DFT results

Formula, Symmetry, Case, Functional, Volume per atom [Å^3/atom]
In2CaSiO6, #9, (001) plane strained biaxially by -3.6%, r2SCAN, 12.5